Q: What does ωB97X-D3(BJ) give for gaseous SiF3(NEt2)⁻ (doublet, anion of: (diethylamino)trifluorosilane) (remark: the ion is at best metastable)?
A: The maximum bond angle θ(F-Si-N) is 109 °.